DFT results

| Formula | Space group | Functional | Calculated electronic band gap [eV] |
|---|---|---|---|
| Mg₂SiGeO₆ | R3 | PBE0 | 7.0 |